TASK run on PdNb2Se6 (space group C2/m), neutral Nb_i, 27-atom host supercell finished: N(E) within ~0.4 eV of E_F = 0.278 states/eV per atom
r2SCAN run on Y8CSe3S4 (space group R-3m), neutral Y_i, 32-atom host supercell finished: N(E) within ~0.4 eV of E_F = 0.391 states/eV per atom
GAM run on MgScPdNi (space group F-43m), neutral Pd_Ni, 32-atom host supercell finished: N(E) within ~0.4 eV of E_F = 0.673 states/eV per atom
PBEsol run on CoPt4Ni3Si8 (space group Pm) finished: N(E) within ~0.4 eV of E_F = 0.255 states/eV per atom
TM run on infinite-layer CaCuO2, K_Ca, 1 in every 8 substituted finished: N(E) within ~0.4 eV of E_F = 0.228 states/eV per atom
r2SCAN-L run on Ta3Ru (space group Pm-3n), Zr_Ta, 1 in every 24 substituted finished: N(E) within ~0.4 eV of E_F = 0.653 states/eV per atom
HSE06 run on Pd3PtZnCd (space group I4/mmm) finished: N(E) within ~0.4 eV of E_F = 0.405 states/eV per atom
TM run on ScIr2In (space group Fm-3m), Sn_In, 1 in every 8 substituted finished: N(E) within ~0.4 eV of E_F = 0.456 states/eV per atom
PBEsol run on ErCoGa5 (space group P4/mmm), neutral Co vacancy, 28-atom cell (remark: doubtful) finished: N(E) within ~0.4 eV of E_F = 1.063 states/eV per atom
r2SCAN run on La2AgAu3Sn4 (space group P-4m2), neutral v_Au (5-fold site), 30-atom host supercell finished: N(E) within ~0.4 eV of E_F = 0.400 states/eV per atom
PBEsol run on MgZr3Ir2NiAlGa (space group Pm) finished: N(E) within ~0.4 eV of E_F = 0.587 states/eV per atom, mixing energy relative to MgZr3Ir2NiAl2 and MgZr3Ir2NiGa2 in the Amm2 structure = -0.619 meV/atom
r2SCAN run on Co7Ge2Si2 (space group P-6m2), neutral Co_Si, 33-atom host supercell finished: N(E) within ~0.4 eV of E_F = 0.691 states/eV per atom, spin polarization ratio near the Fermi energy = -41.03 %, net magnetic moment of the simulation cell (spin only) = 23.05 μB, maximum site-projected spin moment = 2.107 μB
r2SCAN+SOC run on Mo15Si2Sb10 (space group Cm), intermediate defect pair finished: N(E) within ~0.4 eV of E_F = 0.519 states/eV per atom
mBEEF run on WRh7 (space group Fm-3m), neutral Rh_W, 32-atom host supercell finished: N(E) within ~0.4 eV of E_F = 1.097 states/eV per atom
PBEsol run on LaFeSn3 (space group I4mm), Co_Fe, 1 in every 5 substituted finished: N(E) within ~0.4 eV of E_F = 0.562 states/eV per atom
PBEsol run on ScHf5N6 (space group C2/m), neutral Sc_Hf (site 1 of 3), 36-atom host supercell finished: N(E) within ~0.4 eV of E_F = 0.281 states/eV per atom